compound  symmetry  theory  harmonic average of the effective mass of holes over crystal directions [m_0]
B6N5Sb  R32, rhombohedral  rev-vdW-DF2  0.318